When the gas-phase dissociation InS → In + S is calculated with PBE0-D3(BJ)//ωB97X-D3(BJ) (remark: not checked against measurements), the bond strength (BDE, 0 K) is 3.09 eV.

When H$_2$S$_2$(g) dissociating to SH(g) + SH(g) (parent molecule: disulfane) is calculated with PBE0-D3(BJ)//ωB97X-D3(BJ) (remark: not checked against measurements), the bond strength (BDE, 0 K) is 2.71 eV.

When the gas-phase dissociation AsH2Ph → AsH2 + Ph is calculated with ωB97M-V//ωB97X-D3(BJ) (remark: not checked against measurements), the bond strength (BDE, 0 K) is 3.11 eV.

When the gas-phase dissociation CF3CF2CHF2 → CF3CF2CHF + F (parent molecule: 1,1,1,2,2,3,3-heptafluoropropane) is calculated with r²SCAN-D4//ωB97X-D3(BJ) (remark: not checked against measurements), the bond strength (BDE, 0 K) is 4.82 eV.

We ran B2GP-PLYP-D3(BJ)//ωB97X-D3(BJ) on the gas-phase dissociation BMe2(OiPr) → BMe(OiPr) + CH3 (remark: not checked against measurements) and found that its bond strength (BDE, 0 K) is 4.25 eV.

We ran r²SCAN-D4//ωB97X-D3(BJ) on cleavage of the GeH$_3$–CF$_3$ bond in gas-phase GeH$_3$(CF$_3$) (remark: not checked against measurements) and found that its bond strength (BDE, 0 K) is 3.02 eV.

When the gas-phase dissociation CHFClI → CHClI + F is calculated with PBE0-D3(BJ)//ωB97X-D3(BJ) (remark: not checked against measurements), the bond strength (BDE, 0 K) is 4.40 eV.

When the gas-phase dissociation Rh(EtCp) → Rh + EtCp is calculated with PBE0-D3(BJ)//ωB97X-D3(BJ) (remark: not checked against measurements; a ground state's spin is unsure; an atom's spin-orbit lowering may be too small), the bond strength (BDE, 0 K) is 3.00 eV.

When the removal of one hydrogen atom from an isolated IrH$_2$F$_2$ molecule to leave IrHF$_2$ is calculated with ωB97M-V//ωB97X-D3(BJ) (remark: not checked against measurements), the bond strength (BDE, 0 K) is 2.53 eV.

We ran B2GP-PLYP-D3(BJ)//ωB97X-D3(BJ) on the removal of one bromine atom from an isolated RhOBr$_2$ molecule to leave RhOBr (remark: not checked against measurements) and found that its bond strength (BDE, 0 K) is 2.59 eV.

When the removal of one oxygen atom from an isolated ReOF molecule to leave ReF is calculated with ωB97M-V//ωB97X-D3(BJ) (remark: not checked against measurements; a ground state's spin is unsure), the bond strength (BDE, 0 K) is 6.45 eV.

When the gas-phase dissociation SeCl(OEt) → SeCl + OEt is calculated with ωB97M-V//ωB97X-D3(BJ) (remark: not checked against measurements; a structure keeps a stray imaginary mode), the bond strength (BDE, 0 K) is 2.25 eV.